First-principles data

compound & space group & method & result \\
\hline
lithium europium germanide (LiEuGe2) & Pnma & r2SCAN & Ge 4p orbital occupancy per atom 3.0; centroid of the occupied Ge 4p PDOS (E_F = 0) -2.39 eV \\
cobalt selenide (Co2Se) & Cmcm & r2SCAN+rVV10 & Fermi-level DOS projected onto Co 3d orbitals (per eV per Co atom) 0.83; Fermi-level DOS projected onto Se 4p orbitals (per eV per Se atom) 0.46 \\